First-principles data

freestanding (0001)-oriented film of wurtzite ZnO (P63mc, 7 cation layers thick), 2×2 cell, with 2 × (OH⁻ added on the positive face and H⁺ added on the negative face), doped with 1 In for Zn and 1 N for O per 36 Å² cell, dopants in the outermost cation layer at the polarization's positive face by r2SCAN+rVV10 (remark: not checked against measurements) → mean change on doping in the bond vectors of cation layer 1, counted from the polarization's positive face 0.30 Å, mean change on doping in the bond vectors of cation layer 2, counted from the polarization's positive face 0.07 Å, mean change on doping in the bond vectors of cation layer 3, counted from the polarization's positive face 0.02 Å, mean change on doping in the bond vectors of cation layer 4, counted from the polarization's positive face 0.01 Å, mean change on doping in the bond vectors of cation layer 5, counted from the polarization's positive face 0.01 Å, mean change on doping in the bond vectors of cation layer 6, counted from the polarization's positive face 0.00 Å
free-standing (-111) slab of monoclinic (P21/c) HfO2 with 6 cation layers, adsorbate-free, 2 Nd substituted for Hf and 1 O removed per 44 Å² cell, Nd at the film center by r2SCAN+rVV10 (remark: not checked against measurements) → mean doping-induced bond-vector change in cation layer 1 from the surface, averaged over both faces 0.07 Å, mean doping-induced bond-vector change in cation layer 2 from the surface, averaged over both faces 0.11 Å, mean doping-induced bond-vector change in cation layer 3 from the surface, averaged over both faces 0.45 Å